Calculated properties

Formula; Symmetry; Functional; Result
TlCuSn2S4; Cmcm; r2SCAN; resistivity × MFP, worst axis 643 ×10⁻¹⁶ Ω m²
ScZrInAl; P4mm; r2SCAN; "resistivity × MFP, worst axis 29.5 ×10⁻¹⁶ Ω m²; degree of transport spin polarisation 6 %"
Rh5Ir2Zn; I4/mmm; r2SCAN; resistivity × MFP, worst axis 9.05 ×10⁻¹⁶ Ω m²
La2Co2Si2C; C2/m; r2SCAN; resistivity × MFP, worst axis 45.4 ×10⁻¹⁶ Ω m²
Ba2ZnGe3; Fmmm; r2SCAN; resistivity × MFP, worst axis 101 ×10⁻¹⁶ Ω m²
Ca3Rh2Au; P4/mmm; r2SCAN; resistivity × MFP, worst axis 22.1 ×10⁻¹⁶ Ω m²
NiRhTe4; P2/m; r2SCAN+rVV10; resistivity × MFP, worst axis 34.7 ×10⁻¹⁶ Ω m²
LaAg10Zn2; Fmmm; r2SCAN; resistivity × MFP, worst axis 19.5 ×10⁻¹⁶ Ω m²
Sc2NiAu; P4/mmm; r2SCAN; resistivity × MFP, worst axis 8.02 ×10⁻¹⁶ Ω m²
Ca2Ag3Zn4Al; P-4m2; r2SCAN; resistivity × MFP, worst axis 22.1 ×10⁻¹⁶ Ω m²
HfNb3Zn8; P3m1; r2SCAN; resistivity × MFP, worst axis 35.8 ×10⁻¹⁶ Ω m²
WCr2B4; Immm; r2SCAN; resistivity × MFP, worst axis 21.7 ×10⁻¹⁶ Ω m²